First-principles data

Compound	Space group	Functional	Computed energy gap [eV]
BeHgMg₂S₄	R3m, no. 160	HSE06	2.3